First-principles data

HSE06, without spin-orbit coupling predicts that ilmenite-type CuVO3 in R-3 (wavelength: 248, thickness: 2000, diameter: 50, bias: 3, gap: HSE06, bands: hse06) has a theoretical bandgap of the photodiode absorber of 1.43 eV.
HSE06, with r2SCAN's spin-orbit correction gives zircon-type ScAsO4 in I41/amd a theoretical bandgap of the photodiode absorber of 6.00 eV.
G0W0 from r2SCAN, with r2SCAN's spin-orbit correction gives ordered Cd0.2Zn0.8Se in I-4m2 (wavelength: 580, thickness: 500, diameter: 5, bias: 0, gap: G0W0, bands: semilocal) a theoretical bandgap of the photodiode absorber of 2.19 eV.
HSE06, with r2SCAN's spin-orbit correction gives SrPt(BO3)2 in R-3 a theoretical bandgap of the photodiode absorber of 4.01 eV.
HSE06, without spin-orbit coupling gives CaCu2O4 in I41/a (wavelength: 670, thickness: 2500, diameter: 30, bias: 5, gap: HSE06, bands: semilocal) a theoretical bandgap of the photodiode absorber of 2.27 eV.
HSE06, with r2SCAN's spin-orbit correction and a shift set by hand predicts that Cs2Se3 in Cmc21 (wavelength: 670, thickness: 2000, diameter: 20, bias: 3, gap: HSE06, bands: semilocal, shift: 0.5) (remark: with an input set by hand) has a theoretical bandgap of the photodiode absorber of 2.13 eV.
HSE06, with r2SCAN's spin-orbit correction predicts that KAg3TeSe in P-1 (wavelength: 780, thickness: 2000, diameter: 20, bias: 3, gap: HSE06, bands: semilocal, electron mobility: 600) (remark: with an input set by hand) has a theoretical bandgap of the photodiode absorber of 0.75 eV.
HSE06, with r2SCAN's spin-orbit correction gives MgHfO3 in R-3 (wavelength: 213, thickness: 1200, diameter: 40, bias: 3, gap: HSE06, bands: semilocal, hole mobility: 2) (remark: with an input set by hand) a theoretical bandgap of the photodiode absorber of 6.75 eV.
HSE06, with r2SCAN's spin-orbit correction gives SrYCuS3 in Pnma a theoretical bandgap of the photodiode absorber of 2.23 eV.
HSE06, with r2SCAN's spin-orbit correction gives BeSiAsP in I212121 (wavelength: 940, thickness: 600, diameter: 5, bias: 1.2, gap: HSE06, bands: hse06) a theoretical bandgap of the photodiode absorber of 1.46 eV.
HSE06, with r2SCAN's spin-orbit correction gives stannite Cu2ZnGeS4 in I-42m a theoretical bandgap of the photodiode absorber of 1.62 eV.
HSE06, with r2SCAN's spin-orbit correction predicts that Sb4(P2Se6)3 in P21/c has a theoretical bandgap of the photodiode absorber of 2.03 eV.
HSE06, with r2SCAN's spin-orbit correction predicts that Ba7B4S13 in C2/c has a theoretical bandgap of the photodiode absorber of 3.47 eV.
HSE06, with r2SCAN's spin-orbit correction gives Sr2Ca(BO3)2 in C2/c (wavelength: 213, thickness: 1000, diameter: 30, bias: 2, gap: HSE06, bands: semilocal) a theoretical bandgap of the photodiode absorber of 6.40 eV.
HSE06, with r2SCAN's spin-orbit correction predicts that Bi4(P2Se6)3 in P21/c has a theoretical bandgap of the photodiode absorber of 1.56 eV.
HSE06, with r2SCAN's spin-orbit correction predicts that CaGeO3 wollastonite has a theoretical bandgap of the photodiode absorber of 5.42 eV.
HSE06, with r2SCAN's spin-orbit correction predicts that Ca3AlSb3 in Pnma has a theoretical bandgap of the photodiode absorber of 0.63 eV.
HSE06, with r2SCAN's spin-orbit correction predicts that InGeTe3 in R-3 (wavelength: 980, thickness: 1500, diameter: 20, bias: 2, gap: HSE06, bands: hse06, hole mobility: 45) (remark: with an input set by hand) has a theoretical bandgap of the photodiode absorber of 0.99 eV.
HSE06, with r2SCAN's spin-orbit correction gives NaTl3Th2Te6 in C2/m a theoretical bandgap of the photodiode absorber of 1.48 eV.
HSE06, with r2SCAN's spin-orbit correction predicts that LaPtI in P-3m1 has a theoretical bandgap of the photodiode absorber of 1.33 eV.
HSE06, with r2SCAN's spin-orbit correction gives SrCaPb2O6 in Pmc21 (wavelength: 248, thickness: 2000, diameter: 50, bias: 3, gap: HSE06, bands: semilocal) a theoretical bandgap of the photodiode absorber of 1.53 eV.
HSE06, with r2SCAN's spin-orbit correction gives beta-GaSe in P63/mmc a theoretical bandgap of the photodiode absorber of 1.86 eV.
HSE06, with r2SCAN's spin-orbit correction predicts that Ba7SiN6 in Pbcn has a theoretical bandgap of the photodiode absorber of 1.87 eV.
HSE06, with r2SCAN's spin-orbit correction predicts that PtGeSe in Pca21 has a theoretical bandgap of the photodiode absorber of 0.85 eV.
HSE06, with r2SCAN's spin-orbit correction gives InAsSe in C2/m (wavelength: 850, thickness: 600, diameter: 5, bias: 1.2, gap: HSE06, bands: hse06) a theoretical bandgap of the photodiode absorber of 0.76 eV.
HSE06, with r2SCAN's spin-orbit correction gives Nb3SBr4Cl3 in P3m1 a theoretical bandgap of the photodiode absorber of 1.71 eV.
HSE06, with r2SCAN's spin-orbit correction predicts that CaBi2Se4 in R-3m has a theoretical bandgap of the photodiode absorber of 0.84 eV.
HSE06, with r2SCAN's spin-orbit correction gives Na2InAlTe4 in I-4 a theoretical bandgap of the photodiode absorber of 2.38 eV.
HSE06, with r2SCAN's spin-orbit correction gives SnSe2 in Fdd2 a theoretical bandgap of the photodiode absorber of 2.36 eV.
HSE06, with r2SCAN's spin-orbit correction gives ordered Mg0.75Cd0.25O in Cm a theoretical bandgap of the photodiode absorber of 3.38 eV.
HSE06, with r2SCAN's spin-orbit correction gives Tl2CeCu2Se4 in C2/m a theoretical bandgap of the photodiode absorber of 1.13 eV.
HSE06, with r2SCAN's spin-orbit correction predicts that GeTe2 in P21/c has a theoretical bandgap of the photodiode absorber of 1.06 eV.